DFT results

substitutional P on the Si site with added H near the Si₂N₂O/Si(001) interface (in the silicon, 3.5 Å away from interface 1) was studied in HSE06 hybrid DFT (remark: one site in one model; an unsure charge correction; this method missed its lab check), where its transition level above valence band of Si (+2/+1) equals 0.71 eV. Within HISS, a Si vacancy near the interface of nitrided SiO2 on Si(110) (2.7 Å into the Si from interface 1, at a site bonded to 4 Si) (remark: one site in one model; one charge is only metastable; a nearby site is lower; a lower state of another sort isn't counted; includes a wider rearrangement of the stack; its rebonding leaves an atom further out short of a bond; not converged with the cell's size; the same calculation in HSE06 missed its lab check) is found to have a transition level above valence band of Si (+2/+1) of -0.01 eV. substitutional N on the Si site with added H near the HfO₂/Si(001) interface (depth 2.1 Å in the Si, upper (001) face against HfO₂, interface 1) was studied in HISS (remark: one site in one model; a metastable level in HSE06; its depth differs with its charge; the same calculation in HSE06 missed its lab check), where its transition level above valence band of Si (+2/+1) equals 1.02 eV. Within HISS, a Si vacancy near the interface of HfO2/SiO2 on Si(110) (6.5 Å into the Si from interface 4, the lower (110) face of Si against SiO2, at a site bonded to 4 Si) (remark: one site in one model; a nearby site is lower; a lower state of another sort isn't counted; the same calculation in HSE06 missed its lab check) is found to have a transition level above valence band of Si (+1/0) of 0.36 eV, a transition level above valence band of Si (0/-1) of 0.91 eV and a transition level above valence band of Si (-1/-2) of 1.25 eV. Within TASK, a Si vacancy containing 3 H atoms close to the interface between Si₄O₅N₂ and the underlying Si(001) (in the silicon, 3.4 Å away from interface 1) (remark: one site in one model; the same calculation in HSE06 missed its lab check) is found to have a transition level above valence band of Si (0/-1) of 0.85 eV.